DFT results

At the r2SCAN level, tetragonal Ba2ScPd3As4 in P-4m2, no. 115 shows an interband imaginary permittivity ε″ at 0.5 eV of 55, an interband imaginary permittivity ε″ at 0.75 eV of 20, an interband imaginary permittivity ε″ at 1 eV of 11, an interband imaginary permittivity ε″ at 1.25 eV of 8.6, an interband imaginary permittivity ε″ at 1.5 eV of 7.2 and an interband imaginary permittivity ε″ at 2 eV of 8.5.
According to r2SCAN, Y8C3OSe4 in R-3m has a real part of the dielectric constant at a wavelength of 633 nm of 8.8 and an absorptive part ε2 of the complex permittivity for 633 nm light of 5.0.
According to r2SCAN, La4CoAl in P21/m has a magnitude of e²qQ/h at the Al site of 2.05 MHz and a highest ν_NQR(Al) of 0.596 MHz.
At the r2SCAN level, monoclinic Sc8Co2Ru in C2/m, no. 12 shows a resistivity–mean free path product along the worst axis of 32.6 ×10⁻¹⁶ Ω m².